Computed values

formula & system & method & remark & result \\
\hline
reduced-density amorphous InGaZnO$_{4}$ (ρ = 5.24 g cm⁻³) & Zn atom (bonded to 4 O; 3.93 Å from the defect) at an O vacancy (charge 0; the missing O was bonded to 1 Ga and 2 Zn; nearest metals Ga at 1.6 Å, Zn at 1.7 Å, Zn at 2.1 Å, Zn at 2.9 Å and Ga at 3.0 Å) & HSE06 on r2SCAN geometries & such values missed their lab check; a learned potential made the glass; includes a lasting rearrangement of the glass & quadrupole coupling C_Q of ⁶⁷Zn 22.2 MHz \\
a-In-Zn-O (cation ratio In:Zn = 1:5) & Zn atom (neighbours O at 1.93, 1.94, 2.00 and 2.05 Å; nearest metal Zn at 2.85 Å; 2.49 Å from the defect) at interstitial H (charge +1; as a hydroxyl; nearest metals Zn at 2.5 Å, Zn at 2.5 Å, Zn at 2.6 Å, Zn at 2.7 Å and Zn at 2.8 Å) & HSE06 on r2SCAN geometries & such values missed their lab check; a learned potential made the glass; includes a lasting rearrangement of the glass; the sign means little, as η is near 1 & quadrupole coupling C_Q of ⁶⁷Zn 14.7 MHz; field-gradient asymmetry η 0.94 \\
amorphous In-Ga-Zn oxide (In:Ga:Zn = 1:1:4) & Zn atom (bonded to 4 O; 2.36 Å from the defect) at an O vacancy holding two H (charge +2; as one H on metal and a hydroxyl; the missing O was bonded to 2 Ga and 1 Zn; nearest metals Ga at 1.8 Å, Zn at 1.9 Å, Ga at 2.0 Å, Ga at 3.2 Å and Ga at 3.4 Å) & HSE06 on r2SCAN geometries & such values missed their lab check; a learned potential made the glass & quadrupole coupling C_Q of ⁶⁷Zn -15.4 MHz \\
a-In-Zn-O (cation ratio In:Zn = 1:3) & Zn atom (bonded to 4 O at 1.91 to 2.13 Å), melt-quench model no. 3, without defects & HSE06 on r2SCAN geometries & such values missed their lab check; a learned potential made the glass & quadrupole coupling C_Q of ⁶⁷Zn 20.9 MHz \\
amorphous InGaZnO_x (In/Ga/Zn molar ratio 2/1/3) & Zn atom (bonded to 4 O and 1 H; to 5 O without the defect; 2.01 Å from the defect) at an O vacancy holding one H (charge +1; as H on metal; the missing O was bonded to 1 In, 2 Ga and 1 Zn; nearest metals Ga at 1.8 Å, Zn at 2.0 Å, Ga at 2.3 Å, In at 2.6 Å and In at 3.3 Å) & HSE06 on r2SCAN geometries & such values missed their lab check; a learned potential made the glass & quadrupole coupling C_Q of ⁶⁷Zn 16.7 MHz \\
amorphous Ga-Zn oxide (Ga:Zn = 1:1) & Zn atom (bonded to 4 O; to 5 O without the defect; 2.90 Å from the defect) at an O vacancy holding two H (charge +2; as one H on metal and a hydroxyl; the missing O was bonded to 2 Ga and 2 Zn; nearest metals Ga at 1.8 Å, Zn at 2.6 Å, Zn at 2.9 Å, Ga at 3.0 Å and Zn at 3.1 Å) & HSE06 on r2SCAN geometries & such values missed their lab check; a learned potential made the glass; the sign means little, as η is near 1 & quadrupole coupling C_Q of ⁶⁷Zn -15.7 MHz \\
a-Ga-Zn-O (cation ratio Ga:Zn = 1:5) & Zn atom (bonded to 4 O; 3.84 Å from the defect) at an O vacancy (charge 0; the missing O was bonded to 4 Zn; nearest metals Zn at 1.6 Å, Zn at 1.7 Å, Zn at 1.7 Å, Zn at 1.9 Å and Zn at 3.7 Å) & LAK on r2SCAN geometries & such values missed their lab check; a learned potential made the glass & quadrupole coupling C_Q of ⁶⁷Zn 21.0 MHz \\
amorphous InGaZnO_x (In/Ga/Zn molar ratio 3/1/1) & Zn atom (bonded to 4 O; to 5 O without the defect; 2.43 Å from the defect) at an O vacancy holding one H (charge +1; as H on metal; the missing O was bonded to 1 In and 3 Zn; nearest metals Zn at 2.0 Å, Zn at 2.1 Å, Zn at 2.4 Å, In at 2.5 Å and In at 3.0 Å) & HSE06 on r2SCAN geometries & such values missed their lab check; a learned potential made the glass & quadrupole coupling C_Q of ⁶⁷Zn -20.7 MHz \\
amorphous InGaZnO_x (In/Ga/Zn molar ratio 5/1/6) & Zn atom (bonded to 5 O; to 4 O without the defect; 2.36 Å from the defect) at interstitial H (charge -1; as a hydroxyl; nearest metals Zn at 2.3 Å, Zn at 2.4 Å, Zn at 2.8 Å, Zn at 2.8 Å and In at 2.8 Å) & LAK on r2SCAN geometries & such values missed their lab check; a learned potential made the glass; it may ionize in a larger cell; metals trap two of the electrons, and in HSE06 such forms are almost never as stable as charge +1; includes a lasting rearrangement of the glass & quadrupole coupling C_Q of ⁶⁷Zn -10.4 MHz \\
amorphous InGaZnO_x (In/Ga/Zn molar ratio 1/1/2) & Zn atom (with a share of the trapped electrons; neighbours O at 2.01, 2.15 and 2.22 Å; nearest metal Ga at 2.45 Å; 1.81 Å from the defect) at an O vacancy (charge 0; the missing O was bonded to 1 In, 1 Ga and 2 Zn; nearest metals Zn at 1.8 Å, Ga at 2.1 Å, In at 2.5 Å, Zn at 2.6 Å and Zn at 2.9 Å) & LAK on r2SCAN geometries & such values missed their lab check; a learned potential made the glass & quadrupole coupling C_Q of ⁶⁷Zn 40.1 MHz; field-gradient asymmetry η 0.30 \\
amorphous InGaZnO_x (In/Ga/Zn molar ratio 1/2/1) & Zn atom (bonded to 4 O; 3.49 Å from the defect) at an O vacancy holding one H (charge -1; as H on metal; the missing O was bonded to 1 In, 1 Ga and 1 Zn; nearest metals In at 2.0 Å, Zn at 2.1 Å, Ga at 2.6 Å, Ga at 3.2 Å and Zn at 3.5 Å) & HSE06 on r2SCAN geometries & such values missed their lab check; a learned potential made the glass; metals trap two of the electrons, and in HSE06 such forms are almost never as stable as charge +1; includes a lasting rearrangement of the glass & quadrupole coupling C_Q of ⁶⁷Zn 18.2 MHz \\
amorphous InGaZnO_x (In/Ga/Zn molar ratio 5/1/3) & Zn atom (bonded to 4 O; 3.56 Å from the defect) at interstitial H (charge -1; as H on metal; nearest metals In at 1.8 Å, Zn at 1.9 Å, In at 2.7 Å, Zn at 2.8 Å and Zn at 3.6 Å) & LAK on r2SCAN geometries & such values missed their lab check; a learned potential made the glass; usually not the lowest form at this charge & quadrupole coupling C_Q of ⁶⁷Zn -20.7 MHz \\
amorphous InGaZnO_x (In/Ga/Zn molar ratio 4/2/3) & Zn atom (bonded to 4 O; 3.91 Å from the defect) at interstitial H (charge +1; as a hydroxyl; nearest metals Zn at 2.3 Å, Zn at 2.4 Å, Zn at 2.4 Å, In at 2.5 Å and Ga at 3.0 Å) & HSE06 on r2SCAN geometries & such values missed their lab check; a learned potential made the glass & quadrupole coupling C_Q of ⁶⁷Zn -19.2 MHz \\
amorphous InGaZnO_x (In/Ga/Zn molar ratio 3/1/2) & Zn atom (bonded to 5 O; to 6 O without the defect; 3.11 Å from the defect) at interstitial H (charge -1; as a hydroxyl; nearest metals Zn at 2.5 Å, Ga at 2.9 Å, In at 2.9 Å, Ga at 2.9 Å and In at 3.0 Å) & HSE06 on r2SCAN geometries & such values missed their lab check; a learned potential made the glass; it may ionize in a larger cell; metals trap two of the electrons, and in HSE06 such forms are almost never as stable as charge +1 & quadrupole coupling C_Q of ⁶⁷Zn 12.6 MHz \\
amorphous InGaZnO_x (In/Ga/Zn molar ratio 2/1/1) & Zn atom (bonded to 3 O at 1.90 to 1.94 Å), melt-quench model no. 3, without defects & r2SCAN with semicore states & such values missed their lab check; a learned potential made the glass & quadrupole coupling C_Q of ⁶⁷Zn 56.5 MHz \\